Calculated properties

BaSn (Cmcm), (010) surface / DFT-PBE / WF 1.92 eV
YCuSb (F-43m), (110) surface / DFT-r2SCAN / WF 3.93 eV
CsIr2B2 (cesium iridium boride) (I4/mmm), (001) surface plane / r²SCAN+rVV10 / WF 1.57 eV
BaRh2B2 (barium rhodium boride) (I4/mmm), (001) surface plane / DFT-PBE / WF 1.92 eV